Formula  Symmetry  Functional  Calculated bandgap energy [eV]
tetragonal ordered Sn0.5Ge0.25Si0.25O2  I-4  HSE06@PBE  3.38